Calculated properties

[r²SCAN] alpha-quartz SiO2 [P3221], C on Si's site next to interstitial Li, charge -1, C1 symmetry, local vibrational mode: the 3rd highest of 3, in a phonon gap (remark: its lab check passed, but had no case like this): harmonic wavenumber = 982 cm⁻¹, harmonic frequency with ¹³C substituted for ¹²C at the defect C atom = 972 cm⁻¹, ω_harm (¹⁶O→¹⁸O, one O at 1.35 Å from defect C) = 962 cm⁻¹
[RPBE at r²SCAN's lattice] diamond cubic Si, C–N complex (C_i–N_Si), charge -1, C1 symmetry, local vibrational mode: the 3rd highest of 5: vibrational wavenumber in the harmonic approximation using a cell with 64 sites and a single k point = 662 cm⁻¹